Relaxed structures from a DFT study of these cases:
- a layer of atomic N on the Al-terminated γ-TiAl(110) surface; indices of the four-atom cell, 4.4 N atoms/nm²
- subsurface interstitial N under the Al-terminated γ-TiAl(110) surface; indices of the four-atom cell
- inward diffusion of N at the Al-terminated γ-TiAl(110) surface; indices of the four-atom cell
- outward diffusion of N at the Al-terminated γ-TiAl(110) surface; indices of the four-atom cell
- the transition state for diffusion of N into the Al-terminated γ-TiAl(110) surface; indices of the four-atom cell

They can include metastable forms, forms that only their symmetry keeps from distorting, and reference structures, such as a clean host or a free molecule. Many lattices were held, and may come from another functional. Learned potentials proposed many of the starting structures, and made any amorphous part.

A slab (30 Al, 3 N and 24 Ti atoms), relaxed in rev-vdW-DF2 with the first 18 atoms held:
57
Lattice="8.5959 0 0 -2.7507 7.9604 0 0 0 24.7" pbc="T T F"
Al 4.298 0 5.5
Al -0.459 1.327 5.5
Al 3.381 2.654 5.5
Al -1.375 3.98 5.5
Al 2.464 5.307 5.5
Al -2.292 6.634 5.5
Ti 1.92 0.663 6.904
Ti 5.759 1.99 6.904
Ti 1.003 3.317 6.904
Ti 4.842 4.644 6.904
Ti 0.086 5.97 6.904
Ti 3.925 7.297 6.904
Al 4.298 0 8.307
Al -0.459 1.327 8.307
Al 3.381 2.654 8.307
Al -1.375 3.98 8.307
Al 2.464 5.307 8.307
Al -2.292 6.634 8.307
Ti 1.915 0.662 9.721
Ti 5.763 1.993 9.725
Ti 1.004 3.317 9.734
Ti 4.844 4.644 9.736
Ti 0.085 5.97 9.735
Ti 3.924 7.297 9.737
Al -0.455 1.33 11.116
Al 3.379 2.657 11.112
Al -1.37 3.984 11.122
Al 2.461 5.306 11.126
Al -2.292 6.632 11.119
Al 1.544 7.957 11.11
Ti 1.917 0.665 12.492
Ti 5.768 1.995 12.487
Ti 1.013 3.322 12.535
Ti 4.829 4.642 12.524
Ti 0.09 5.971 12.533
Ti 3.918 7.294 12.523
Al -0.45 1.357 13.926
Al 3.375 2.681 13.902
Al -1.347 3.937 13.908
Al -2.288 6.66 13.898
Al 1.522 7.926 13.884
Al 2.455 5.302 13.952
Ti 1.95 0.787 15.339
Ti 5.697 1.876 15.293
Ti 4.922 4.685 15.392
Ti 0.05 5.825 15.433
Ti 3.899 7.362 15.384
Ti 1.065 3.337 15.532
Al -0.428 1.347 16.627
N 5.331 3.245 16.648
N -0.413 7.299 16.623
N 4.376 6.015 16.713
Al -2.314 6.719 16.721
Al 1.421 7.903 16.748
Al 3.476 2.682 16.797
Al 7.178 3.842 16.784
Al 2.559 5.336 16.819

A slab (30 Al, 3 N and 24 Ti atoms), relaxed in rev-vdW-DF2 with the first 18 atoms held:
57
Lattice="8.5959 0 0 -2.7507 7.9604 0 0 0 24.7" pbc="T T F"
Al 4.298 0 5.5
Al -0.459 1.327 5.5
Al 3.381 2.654 5.5
Al -1.375 3.98 5.5
Al 2.464 5.307 5.5
Al -2.292 6.634 5.5
Ti 1.92 0.663 6.904
Ti 5.759 1.99 6.904
Ti 1.003 3.317 6.904
Ti 4.842 4.644 6.904
Ti 0.086 5.97 6.904
Ti 3.925 7.297 6.904
Al 4.298 0 8.307
Al -0.459 1.327 8.307
Al 3.381 2.654 8.307
Al -1.375 3.98 8.307
Al 2.464 5.307 8.307
Al -2.292 6.634 8.307
Ti 1.92 0.663 9.742
Ti 5.758 1.988 9.735
Ti 0.998 3.316 9.725
Ti 4.842 4.643 9.719
Ti 0.092 5.97 9.725
Ti 3.928 7.298 9.735
Al 4.301 0.001 11.124
Al 8.135 1.324 11.123
Al 3.381 2.65 11.117
Al 7.214 3.976 11.112
Al 2.471 5.31 11.112
Al -2.291 6.635 11.117
Ti 1.921 0.662 12.544
Ti 5.747 1.979 12.531
Ti 1.002 3.312 12.491
Ti 4.843 4.642 12.487
Ti 0.088 5.972 12.491
Ti 3.94 7.305 12.531
Al 8.126 1.33 13.929
Al 3.374 2.681 13.913
Al 7.187 3.983 13.908
Al 2.5 5.299 13.909
Al 6.313 6.601 13.912
Al 1.561 7.952 13.93
Ti 0.96 3.358 15.313
Ti 0.132 5.923 15.312
Ti 5.649 2.012 15.44
Ti 4.844 4.64 15.429
Ti 4.038 7.268 15.44
Ti 1.921 0.66 15.475
Al 7.185 3.965 16.621
Al 2.503 5.316 16.622
N 6.221 0.661 16.727
N 1.446 2.082 16.702
N -0.354 7.198 16.701
Al 8.108 1.402 16.757
Al 3.29 2.716 16.795
Al -2.198 6.565 16.793
Al 1.58 7.88 16.759

A slab (30 Al, 3 N and 24 Ti atoms), relaxed in rev-vdW-DF2 with the first 18 atoms held:
57
Lattice="8.5959 0 0 -2.7507 7.9604 0 0 0 24.7" pbc="T T F"
Al 4.298 0 5.5
Al -0.459 1.327 5.5
Al 3.381 2.654 5.5
Al -1.375 3.98 5.5
Al 2.464 5.307 5.5
Al -2.292 6.634 5.5
Ti 1.92 0.663 6.904
Ti 5.759 1.99 6.904
Ti 1.003 3.317 6.904
Ti 4.842 4.644 6.904
Ti 0.086 5.97 6.904
Ti 3.925 7.297 6.904
Al 4.298 0 8.307
Al -0.459 1.327 8.307
Al 3.381 2.654 8.307
Al -1.375 3.98 8.307
Al 2.464 5.307 8.307
Al -2.292 6.634 8.307
Ti 1.923 0.664 9.718
Ti 5.761 1.992 9.731
Ti 4.835 4.641 9.738
Ti 0.089 5.972 9.725
Ti 3.92 7.293 9.732
Ti 1.008 3.318 9.75
Al 4.3 0.001 11.107
Al -0.457 1.331 11.121
Al 3.378 2.654 11.123
Al -1.367 3.978 11.118
Al 2.46 5.299 11.135
Al 6.302 6.63 11.105
Ti 1.899 0.659 12.479
Ti 5.789 1.997 12.503
Ti 4.821 4.633 12.511
Ti 0.101 5.969 12.501
Ti 3.916 7.289 12.512
Ti 1.023 3.32 12.589
Al 3.374 2.678 13.904
Al 7.231 3.93 13.889
Al -2.291 6.689 13.856
Al 1.55 7.916 13.874
Al -0.453 1.338 13.957
Al 2.458 5.302 14.01
Ti 1.964 0.776 15.268
Ti 5.667 1.873 15.288
Ti 4.995 4.778 15.316
Ti -0.035 5.824 15.319
Ti 3.927 7.297 15.424
Ti 1.119 3.351 15.851
N 5.306 3.34 16.616
N -0.388 7.283 16.558
Al 8.077 1.303 16.652
Al -2.24 6.755 16.733
Al 7.142 3.88 16.782
Al 2.668 5.485 16.826
Al 1.448 7.885 16.751
Al 3.608 2.579 16.919
N 2.261 3.758 17.295

A slab (30 Al, 3 N and 24 Ti atoms), relaxed in rev-vdW-DF2 with the first 18 atoms held:
57
Lattice="8.5959 0 0 -2.7507 7.9604 0 0 0 24.7" pbc="T T F"
Al 4.298 0 5.5
Al -0.459 1.327 5.5
Al 3.381 2.654 5.5
Al -1.375 3.98 5.5
Al 2.464 5.307 5.5
Al -2.292 6.634 5.5
Ti 1.92 0.663 6.904
Ti 5.759 1.99 6.904
Ti 1.003 3.317 6.904
Ti 4.842 4.644 6.904
Ti 0.086 5.97 6.904
Ti 3.925 7.297 6.904
Al 4.298 0 8.307
Al -0.459 1.327 8.307
Al 3.381 2.654 8.307
Al -1.375 3.98 8.307
Al 2.464 5.307 8.307
Al -2.292 6.634 8.307
Ti 0.997 3.314 9.734
Ti 4.834 4.639 9.708
Ti 0.095 5.974 9.708
Ti 3.931 7.3 9.734
Ti 1.92 0.664 9.752
Ti 5.759 1.989 9.752
Al 4.301 0.005 11.128
Al -0.459 1.326 11.147
Al 3.379 2.647 11.127
Al 7.216 3.963 11.104
Al 2.464 5.306 11.101
Al -2.287 6.649 11.104
Ti 4.839 4.646 12.441
Ti 0.09 5.965 12.441
Ti 0.994 3.312 12.522
Ti 3.934 7.298 12.521
Ti 1.964 0.676 12.584
Ti 5.716 1.974 12.584
Al 7.216 3.931 13.841
Al -2.287 6.678 13.841
Al 3.377 2.738 13.905
Al 2.465 5.304 13.912
Al 1.554 7.87 13.906
Al -0.457 1.323 14.005
Ti 4.97 4.773 15.243
Ti -0.038 5.831 15.242
Ti 0.995 3.323 15.405
Ti 3.935 7.282 15.406
Ti 2.176 0.862 15.655
Ti 5.506 1.784 15.655
Al 2.466 5.302 16.617
Al -0.457 1.322 16.676
N 5.381 3.486 16.671
Al 7.236 3.868 16.695
Al -2.304 6.738 16.693
N -0.447 7.119 16.668
N 3.84 1.323 16.813
Al 1.389 7.52 17.045
Al 3.546 3.087 17.051

A slab (30 Al, 3 N and 24 Ti atoms), relaxed in rev-vdW-DF2 with the first 18 atoms held:
57
Lattice="8.5959 0 0 -2.7507 7.9604 0 0 0 24.7" pbc="T T F"
Al 4.298 0 5.5
Al -0.459 1.327 5.5
Al 3.381 2.654 5.5
Al -1.375 3.98 5.5
Al 2.464 5.307 5.5
Al -2.292 6.634 5.5
Ti 1.92 0.663 6.904
Ti 5.759 1.99 6.904
Ti 1.003 3.317 6.904
Ti 4.842 4.644 6.904
Ti 0.086 5.97 6.904
Ti 3.925 7.297 6.904
Al 4.298 0 8.307
Al -0.459 1.327 8.307
Al 3.381 2.654 8.307
Al -1.375 3.98 8.307
Al 2.464 5.307 8.307
Al -2.292 6.634 8.307
Ti 1.923 0.634 9.707
Ti 0.998 3.352 9.714
Ti 4.813 4.628 9.747
Ti 0.088 5.973 9.747
Ti 5.763 1.989 9.75
Ti 3.954 7.306 9.755
Al 3.416 2.653 11.148
Al 7.211 3.986 11.145
Al 2.464 5.326 11.149
Al 6.305 6.604 11.143
Al 1.564 7.941 11.143
Al 8.106 1.311 11.156
N 1.46 1.993 11.166
Ti 5.773 1.981 12.541
Ti 4.801 4.621 12.539
Ti 0.107 5.954 12.542
Ti 1.922 0.602 12.594
Ti 1.007 3.336 12.642
Ti 3.956 7.3 12.57
Al 7.206 3.929 13.936
Al -2.289 6.654 13.938
Al 1.556 7.913 13.932
Al -0.455 1.32 14.036
Al 3.392 2.688 13.962
Al 2.476 5.311 14.016
Ti 2.01 0.826 15.434
Ti 5.678 1.842 15.401
Ti 4.93 4.79 15.394
Ti 0.002 5.816 15.388
Ti 3.926 7.296 15.513
Ti 1.001 3.323 15.561
N 5.3 3.317 16.648
N -0.366 7.289 16.64
Al 8.128 1.322 16.732
Al 2.472 5.315 16.726
Al 3.452 2.771 16.824
Al 7.149 3.871 16.818
Al -2.223 6.74 16.803
Al 1.489 7.841 16.806

A slab (30 Al, 3 N and 24 Ti atoms), relaxed in rev-vdW-DF2 with the first 18 atoms held:
57
Lattice="8.5959 0 0 -2.7507 7.9604 0 0 0 24.7" pbc="T T F"
Al 4.298 0 5.5
Al -0.459 1.327 5.5
Al 3.381 2.654 5.5
Al -1.375 3.98 5.5
Al 2.464 5.307 5.5
Al -2.292 6.634 5.5
Ti 1.92 0.663 6.904
Ti 5.759 1.99 6.904
Ti 1.003 3.317 6.904
Ti 4.842 4.644 6.904
Ti 0.086 5.97 6.904
Ti 3.925 7.297 6.904
Al 4.298 0 8.307
Al -0.459 1.327 8.307
Al 3.381 2.654 8.307
Al -1.375 3.98 8.307
Al 2.464 5.307 8.307
Al -2.292 6.634 8.307
Ti 1.911 0.698 9.703
Ti 5.734 1.979 9.746
Ti 4.868 4.655 9.746
Ti 0.095 5.935 9.704
Ti 1.003 3.316 9.757
Ti 3.925 7.297 9.759
Al 4.332 0.003 11.149
Al 3.378 2.677 11.143
Al 7.223 3.956 11.144
Al 6.269 6.63 11.149
Al 8.124 1.34 11.151
Al 2.478 5.293 11.15
N -0.373 7.297 11.15
Ti 5.738 1.978 12.542
Ti 4.863 4.656 12.542
Ti 1.9 0.702 12.597
Ti 1.003 3.317 12.573
Ti 0.105 5.931 12.597
Ti 3.925 7.297 12.571
Al 3.389 2.7 13.938
Al 7.211 3.934 13.938
Al 8.125 1.33 14.009
Al 2.476 5.304 14.009
Al -2.291 6.681 13.963
Al 1.544 7.914 13.963
Ti 1.999 0.82 15.432
Ti 5.674 1.837 15.403
Ti 4.926 4.799 15.404
Ti 0.005 5.816 15.432
Ti 1.002 3.319 15.52
Ti 3.925 7.298 15.52
N 5.3 3.318 16.639
Al 8.134 1.329 16.719
Al 2.466 5.307 16.72
N -0.374 7.298 16.666
Al 3.448 2.768 16.809
Al 7.151 3.867 16.809
Al -2.232 6.746 16.819
Al 1.485 7.851 16.819

A slab (30 Al, 3 N and 24 Ti atoms), relaxed in rev-vdW-DF2 with the first 18 atoms held:
57
Lattice="8.5959 0 0 -2.7507 7.9604 0 0 0 24.7" pbc="T T F"
Al 4.298 0 5.5
Al -0.459 1.327 5.5
Al 3.381 2.654 5.5
Al -1.375 3.98 5.5
Al 2.464 5.307 5.5
Al -2.292 6.634 5.5
Ti 1.92 0.663 6.904
Ti 5.759 1.99 6.904
Ti 1.003 3.317 6.904
Ti 4.842 4.644 6.904
Ti 0.086 5.97 6.904
Ti 3.925 7.297 6.904
Al 4.298 0 8.307
Al -0.459 1.327 8.307
Al 3.381 2.654 8.307
Al -1.375 3.98 8.307
Al 2.464 5.307 8.307
Al -2.292 6.634 8.307
Ti 1.907 0.664 9.728
Ti 5.762 1.99 9.732
Ti 4.811 4.638 9.717
Ti 0.098 5.981 9.7
Ti 1.01 3.321 9.767
Ti 3.936 7.309 9.751
Al 3.36 2.644 11.138
Al -1.37 3.97 11.07
Al 2.467 5.305 11.138
Al -2.286 6.629 11.12
Al 1.557 7.953 11.099
Al -0.441 1.354 11.18
Ti 0.122 5.982 12.442
Ti 1.926 0.671 12.517
Ti 5.732 1.942 12.5
Ti 4.786 4.625 12.465
Ti 3.964 7.294 12.559
Ti 0.961 3.358 12.768
Al 7.033 3.995 13.668
Al 1.591 7.777 13.837
Al 3.449 2.588 13.944
Al -2.231 6.588 13.886
Al 2.576 5.221 14.001
Al -0.381 1.297 14.111
N -0.125 3.314 14.63
Ti 0.127 5.389 15.222
Ti 2.19 0.48 15.381
Ti 5.701 1.494 15.376
Ti 5.037 4.511 15.361
Ti 4.124 7.059 15.52
Ti 1.378 2.97 15.76
N -0.191 6.893 16.534
N 5.538 3.007 16.569
Al 2.706 5.057 16.735
Al -2.033 6.387 16.723
Al 1.62 7.471 16.719
Al -0.253 0.976 16.799
Al 7.362 3.521 16.758
Al 3.704 2.459 16.913

A slab (30 Al, 3 N and 24 Ti atoms), relaxed in rev-vdW-DF2 with the first 18 atoms held:
57
Lattice="8.5959 0 0 -2.7507 7.9604 0 0 0 24.7" pbc="T T F"
Al 4.298 0 5.5
Al -0.459 1.327 5.5
Al 3.381 2.654 5.5
Al -1.375 3.98 5.5
Al 2.464 5.307 5.5
Al -2.292 6.634 5.5
Ti 1.92 0.663 6.904
Ti 5.759 1.99 6.904
Ti 1.003 3.317 6.904
Ti 4.842 4.644 6.904
Ti 0.086 5.97 6.904
Ti 3.925 7.297 6.904
Al 4.298 0 8.307
Al -0.459 1.327 8.307
Al 3.381 2.654 8.307
Al -1.375 3.98 8.307
Al 2.464 5.307 8.307
Al -2.292 6.634 8.307
Ti 1.918 0.663 9.735
Ti 5.753 1.988 9.73
Ti 1.018 3.32 9.746
Ti 4.828 4.639 9.737
Ti 0.092 5.975 9.714
Ti 3.925 7.302 9.732
Al 4.304 0.006 11.113
Al 8.133 1.328 11.137
Al 3.385 2.653 11.137
Al 7.221 3.973 11.082
Al 2.474 5.299 11.132
Al 6.294 6.636 11.112
Ti 1.916 0.661 12.514
Ti 5.764 1.984 12.529
Ti 4.856 4.643 12.55
Ti 0.096 5.979 12.452
Ti 3.915 7.295 12.533
Ti 1.007 3.298 12.56
Al 7.233 3.912 13.809
Al 3.367 2.671 13.934
Al -2.314 6.712 13.86
Al 1.547 7.908 13.888
Al 8.118 1.309 13.987
Al 2.494 5.265 13.973
Ti 0.014 5.877 15.232
Ti 1.962 0.767 15.403
Ti 5.638 1.768 15.404
Ti 5.185 4.7 15.443
Ti 0.866 3.328 15.503
Ti 3.987 7.216 15.5
N -1.094 4.354 15.672
Al 2.496 5.26 16.636
N -0.367 7.199 16.634
N 5.179 3.183 16.696
Al 8.105 1.258 16.776
Al 3.339 2.709 16.75
Al 1.477 7.773 16.772
Al -2.194 6.716 16.972
Al 6.938 3.669 17.366

A slab (30 Al, 3 N and 24 Ti atoms), relaxed in rev-vdW-DF2 with the first 18 atoms held:
57
Lattice="8.5959 0 0 -2.7507 7.9604 0 0 0 24.7" pbc="T T F"
Al 4.298 0 5.5
Al -0.459 1.327 5.5
Al 3.381 2.654 5.5
Al -1.375 3.98 5.5
Al 2.464 5.307 5.5
Al -2.292 6.634 5.5
Ti 1.92 0.663 6.904
Ti 5.759 1.99 6.904
Ti 1.003 3.317 6.904
Ti 4.842 4.644 6.904
Ti 0.086 5.97 6.904
Ti 3.925 7.297 6.904
Al 4.298 0 8.307
Al -0.459 1.327 8.307
Al 3.381 2.654 8.307
Al -1.375 3.98 8.307
Al 2.464 5.307 8.307
Al -2.292 6.634 8.307
Ti 1.917 0.661 9.734
Ti 5.763 1.988 9.734
Ti 1.007 3.313 9.723
Ti 4.842 4.641 9.739
Ti 0.086 5.971 9.713
Ti 3.926 7.292 9.746
Al 4.299 0.006 11.117
Al 8.134 1.316 11.123
Al 3.39 2.652 11.119
Al -1.376 3.985 11.106
Al 2.463 5.305 11.114
Al 6.299 6.633 11.128
Ti 1.905 0.655 12.514
Ti 5.802 2.007 12.518
Ti 1.011 3.282 12.52
Ti 4.827 4.65 12.533
Ti 0.1 5.99 12.506
Ti 3.883 7.284 12.563
Al 4.274 0.012 13.904
Al 3.382 2.698 13.891
Al 7.173 3.953 13.921
Al -2.312 6.723 13.904
Al 8.133 1.332 13.98
N 0.525 4.617 13.993
Al 2.481 5.332 14.001
Ti 4.916 4.863 15.347
Ti 1.977 0.857 15.356
Ti 5.664 1.906 15.357
Ti -0.082 5.887 15.461
Ti 3.862 7.342 15.492
Ti 0.963 3.397 15.597
N 5.257 3.375 16.618
Al 8.095 1.383 16.687
N -0.421 7.409 16.692
Al 3.421 2.832 16.769
Al 7.091 3.923 16.842
Al 2.452 5.381 16.755
Al -2.276 6.833 16.822
Al 1.442 7.907 16.785

A slab (30 Al, 3 N and 24 Ti atoms), relaxed in rev-vdW-DF2 with the first 18 atoms held:
57
Lattice="8.5959 0 0 -2.7507 7.9604 0 0 0 24.7" pbc="T T F"
Al 4.298 0 5.5
Al -0.459 1.327 5.5
Al 3.381 2.654 5.5
Al -1.375 3.98 5.5
Al 2.464 5.307 5.5
Al -2.292 6.634 5.5
Ti 1.92 0.663 6.904
Ti 5.759 1.99 6.904
Ti 1.003 3.317 6.904
Ti 4.842 4.644 6.904
Ti 0.086 5.97 6.904
Ti 3.925 7.297 6.904
Al 4.298 0 8.307
Al -0.459 1.327 8.307
Al 3.381 2.654 8.307
Al -1.375 3.98 8.307
Al 2.464 5.307 8.307
Al -2.292 6.634 8.307
Ti 1.934 0.678 9.706
Ti 5.744 1.974 9.704
Ti 1.032 3.32 9.739
Ti 3.898 7.294 9.74
Ti 4.865 4.651 9.759
Ti 0.063 5.962 9.758
Al -0.457 1.325 11.125
Al 3.404 2.695 11.124
Al 7.246 3.899 11.068
Al -2.316 6.711 11.07
Al 1.526 7.915 11.124
Al 2.465 5.307 11.177
Ti 1.972 0.71 12.478
Ti 5.709 1.936 12.474
Ti 1.039 3.3 12.542
Ti 3.895 7.308 12.548
Ti 5.063 4.727 12.61
Ti -0.131 5.881 12.61
Al 3.419 2.735 13.895
Al 7.321 3.584 13.881
Al -2.386 7.018 13.891
Al 1.518 7.867 13.893
Al -0.454 1.321 14.011
N -1.832 5.3 13.955
Al 2.464 5.301 13.996
Ti 5.184 4.873 15.341
Ti -0.248 5.722 15.34
Ti 2.055 0.822 15.398
Ti 5.641 1.807 15.391
Ti 0.998 3.307 15.512
Ti 3.942 7.285 15.52
N 5.308 3.337 16.595
N -0.361 7.255 16.602
Al -0.451 1.316 16.728
Al 3.464 2.804 16.743
Al 2.465 5.295 16.672
Al 1.482 7.791 16.747
Al 7.177 3.766 16.894
Al -2.234 6.829 16.898

A slab (30 Al, 3 N and 24 Ti atoms), relaxed in rev-vdW-DF2 with the first 18 atoms held:
57
Lattice="8.5959 0 0 -2.7507 7.9604 0 0 0 24.7" pbc="T T F"
Al 4.298 0 5.5
Al -0.459 1.327 5.5
Al 3.381 2.654 5.5
Al -1.375 3.98 5.5
Al 2.464 5.307 5.5
Al -2.292 6.634 5.5
Ti 1.92 0.663 6.904
Ti 5.759 1.99 6.904
Ti 1.003 3.317 6.904
Ti 4.842 4.644 6.904
Ti 0.086 5.97 6.904
Ti 3.925 7.297 6.904
Al 4.298 0 8.307
Al -0.459 1.327 8.307
Al 3.381 2.654 8.307
Al -1.375 3.98 8.307
Al 2.464 5.307 8.307
Al -2.292 6.634 8.307
Ti 1.93 0.671 9.746
Ti 5.753 1.99 9.734
Ti 1.017 3.323 9.737
Ti 4.827 4.646 9.708
Ti 0.094 5.979 9.719
Ti 3.919 7.297 9.733
Al 4.295 0.014 11.134
Al -0.46 1.329 11.146
Al 3.378 2.636 11.13
Al -1.369 3.992 11.103
Al 2.452 5.314 11.11
Al 6.301 6.633 11.131
Ti 1.068 3.333 12.543
Ti 4.755 4.654 12.46
Ti 0.136 5.992 12.501
Ti 3.886 7.275 12.53
Ti 1.899 0.665 12.551
Ti 5.781 2.036 12.614
Al -1.353 4.149 13.801
Al 3.394 2.638 13.939
Al 6.279 6.608 13.92
Al 1.56 7.872 13.944
Al 2.48 5.256 13.984
Al 8.185 1.184 14.055
N 6.731 2.436 14.269
Ti 2.03 0.691 15.427
Ti 4.923 4.62 15.369
Ti 0.085 5.676 15.398
Ti 1.151 3.203 15.545
Ti 5.697 1.594 15.6
Ti 3.961 7.1 15.582
N -0.363 7.141 16.632
N 5.33 3.186 16.688
Al 2.517 5.155 16.746
Al -0.374 1.16 16.78
Al 3.48 2.626 16.846
Al 7.195 3.732 16.76
Al -2.193 6.567 16.81
Al 1.47 7.654 16.866

A slab (30 Al, 3 N and 24 Ti atoms), relaxed in rev-vdW-DF2 with the first 18 atoms held:
57
Lattice="8.5959 0 0 -2.7507 7.9604 0 0 0 24.7" pbc="T T F"
Al 4.298 0 5.5
Al -0.459 1.327 5.5
Al 3.381 2.654 5.5
Al -1.375 3.98 5.5
Al 2.464 5.307 5.5
Al -2.292 6.634 5.5
Ti 1.92 0.663 6.904
Ti 5.759 1.99 6.904
Ti 1.003 3.317 6.904
Ti 4.842 4.644 6.904
Ti 0.086 5.97 6.904
Ti 3.925 7.297 6.904
Al 4.298 0 8.307
Al -0.459 1.327 8.307
Al 3.381 2.654 8.307
Al -1.375 3.98 8.307
Al 2.464 5.307 8.307
Al -2.292 6.634 8.307
Ti 1.915 0.661 9.73
Ti 5.75 1.988 9.721
Ti 1.013 3.321 9.729
Ti 4.844 4.644 9.733
Ti 0.084 5.971 9.738
Ti 3.93 7.3 9.743
Al -0.459 1.334 11.115
Al 3.379 2.657 11.103
Al -1.373 3.975 11.111
Al 2.47 5.315 11.122
Al 6.3 6.636 11.137
Al 1.545 7.949 11.112
Ti 5.728 1.977 12.438
Ti 1.929 0.668 12.519
Ti 1.041 3.335 12.483
Ti 4.833 4.646 12.528
Ti 0.095 5.969 12.515
Ti 3.927 7.304 12.551
Al -0.427 1.268 13.904
Al 3.383 2.703 13.898
Al 7.199 3.977 13.874
Al -2.29 6.666 13.922
Al 1.557 7.921 13.905
Al 2.466 5.303 13.958
Ti 5.741 1.881 15.304
N 7.638 2.598 15.285
Ti 2.046 0.804 15.368
Ti 0.956 3.3 15.438
Ti 4.903 4.823 15.413
Ti 0.064 5.874 15.355
Ti 3.884 7.256 15.504
N 5.3 3.319 16.62
N -0.393 7.296 16.644
Al 2.442 5.291 16.677
Al -2.229 6.738 16.737
Al -0.452 1.329 16.807
Al 3.466 2.753 16.759
Al 1.472 7.871 16.788
Al 7.133 3.852 16.877

A slab (30 Al, 3 N and 24 Ti atoms), relaxed in rev-vdW-DF2 with the first 18 atoms held:
57
Lattice="8.5959 0 0 -2.7507 7.9604 0 0 0 24.7" pbc="T T F"
Al 4.298 0 5.5
Al -0.459 1.327 5.5
Al 3.381 2.654 5.5
Al -1.375 3.98 5.5
Al 2.464 5.307 5.5
Al -2.292 6.634 5.5
Ti 1.92 0.663 6.904
Ti 5.759 1.99 6.904
Ti 1.003 3.317 6.904
Ti 4.842 4.644 6.904
Ti 0.086 5.97 6.904
Ti 3.925 7.297 6.904
Al 4.298 0 8.307
Al -0.459 1.327 8.307
Al 3.381 2.654 8.307
Al -1.375 3.98 8.307
Al 2.464 5.307 8.307
Al -2.292 6.634 8.307
Ti 1.916 0.661 9.733
Ti 5.766 1.988 9.711
Ti 1.003 3.317 9.748
Ti 4.835 4.645 9.711
Ti 0.09 5.972 9.733
Ti 3.925 7.297 9.745
Al -0.448 1.326 11.133
Al 3.377 2.658 11.103
Al -1.371 3.975 11.103
Al 2.454 5.307 11.132
Al -2.291 6.643 11.119
Al 1.546 7.951 11.119
Ti 1.954 0.681 12.524
Ti 5.768 1.959 12.489
Ti 4.834 4.674 12.489
Ti 0.052 5.952 12.524
Ti 3.926 7.297 12.536
Ti 1.003 3.316 12.578
Al 3.342 2.702 13.935
Al -1.335 3.931 13.934
Al -2.302 6.687 13.909
Al 1.558 7.906 13.908
Al -0.446 1.306 13.969
N 5.301 3.316 13.976
Al 2.453 5.327 13.969
Ti 2.015 0.819 15.373
Ti 5.627 1.919 15.426
Ti 4.976 4.713 15.426
Ti -0.008 5.813 15.373
Ti 1.003 3.316 15.522
Ti 3.926 7.296 15.458
N -0.372 7.296 16.621
Al 8.118 1.322 16.673
Al 2.485 5.311 16.672
N 5.302 3.316 16.81
Al -2.225 6.762 16.794
Al 1.481 7.831 16.793
Al 3.437 2.773 16.887
Al 7.166 3.86 16.887
